DFT results

According to r2SCAN+SOC, the (100) surface of CaYAgS3 in P21/m (14.6 Å film) has an E_vac − E_CBM of 4.38 eV.

According to r²SCAN, orthorhombic BeSiN₂(010) in Pna2₁ (11.5 Å film) has an E_vac − E_CBM of 2.70 eV.

According to HISS, the (100) surface of Cu2MnSiS4 in I-42m (10.6 Å film) has an E_vac − E_CBM of 5.60 eV.

At the r2SCAN+rVV10 level, CdNiF₄(010) in Cmmm (10.4 Å film) shows an E_vac − E_CBM of 4.92 eV.

According to LDA, Al₂GaPAs₂(010) in Imm2 (17.8 Å film) has an E_vac − E_CBM of 4.47 eV.

According to r2SCAN+SOC, CsNa₂Bi(10-10) in P-3m1 (9.7 Å film) has an E_vac − E_CBM of 1.73 eV.

According to optPBE-vdW, the (010) surface of Mg2TaN3 in C2/m (13.9 Å film) has an E_vac − E_CBM of 4.44 eV.

At the TASK level, orthorhombic AgInSe₂(010) (8.5 Å film) shows an E_vac − E_CBM of 3.84 eV.

According to rev-vdW-DF2, the (010) surface of GaAl2N3 in Cc (4.7 Å film) has an E_vac − E_CBM of 3.90 eV.

At the HSE06 level, MgPb₂SSe₂(11-20) in P3m1 (10.2 Å film) shows an E_vac − E_CBM of 3.25 eV.

Experimentally, SiO2 (amorphous) has an electron affinity of 0.9 eV (300 K, approximate). According to HISS, α-cristobalite SiO₂(101) in P4₁2₁2 (12.3 Å film) has an E_vac − E_CBM of 1.83 eV.

According to r2SCAN+rVV10, SrO₂(100) in Immm (10.5 Å film) has an E_vac − E_CBM of 1.27 eV.

At the WC level, a freestanding sheet of SiC shows an E_vac − E_CBM of 2.50 eV.

According to HSE12s, the (10-10) surface of InSbSe2 in R-3m (7.2 Å film) has an E_vac − E_CBM of 4.09 eV.

At the r2SCAN+rVV10 level, ordered Sn₀.₂Ge₀.₈Te(010) in Cm (8.4 Å film) shows an E_vac − E_CBM of 4.02 eV.

According to HSE06, BaMgPF(101) in P4/nmm (7.8 Å film) has an E_vac − E_CBM of 2.63 eV.

At the GGA-PBEsol level, LuSeO₃Cl(010) in Pnma (6.8 Å film) shows an E_vac − E_CBM of 2.88 eV.

According to r2SCAN+SOC, SrAs(11-20) in P-6m2 (9.6 Å film) has an E_vac − E_CBM of 2.25 eV.

At the r2SCAN+D3(BJ) level, Vac_V⁰ in a sheet of VPO₅ (28-atom cell) (remark: doubtful) shows an E_vac − E_CBM of 7.70 eV.

At the rVV10 level, a freestanding sheet of In₂Te₃ in C2/m (1 layer) shows an E_vac − E_CBM of 4.43 eV.

At the r²SCAN level, HgZn₄SeTe₄(010) in Cm (4.3 Å film) shows an E_vac − E_CBM of 3.27 eV.

According to GGA-PBEsol, BaCaSi(010) in Pnma (7.5 Å film) has an E_vac − E_CBM of 2.75 eV.

At the HSEsol level, Mn₂HfWO₈(010) in Cmmm (3.5 Å film) (remark: not the ground state) shows an E_vac − E_CBM of 5.49 eV.

At the r²SCAN level, NaAlI₄(100) in I-4 (17.8 Å film) shows an E_vac − E_CBM of 2.39 eV.

According to HISS, Cs₂AgVS₄(010) in Fddd (10.5 Å film) has an E_vac − E_CBM of 3.23 eV.

At the r²SCAN level, CsAuTeSe₂(001) in C2/c (10.9 Å film) shows an E_vac − E_CBM of 3.36 eV.

According to r²SCAN, a (010) film of CuInS2 (about 8 Å thick (on the ordered crystal's own axes), with O for the outermost S) has an E_vac − E_CBM of 4.21 eV.

According to HSEsol, La₂FeSnO₆(11-20) in R-3 (11.6 Å film) (remark: not the ground state) has an E_vac − E_CBM of 2.86 eV.

At the GAM level, the (100) surface of AgZnPS4 in I-4 (5.7 Å film) shows an E_vac − E_CBM of 3.43 eV.

At the r2SCAN+D3(BJ) level, a freestanding sheet of Bi₅SbSe₃Te₆ in Cm (1 layer) (remark: doubtful) shows an E_vac − E_CBM of 4.61 eV.

According to LDA, a sheet of ScAgP2Se6 has an E_vac − E_CBM of 4.27 eV.

According to GGA-PBEsol, a (110)-oriented slab of ZrO₂ (about 7 Å thick, with Se for the outermost O) has an E_vac − E_CBM of 4.55 eV.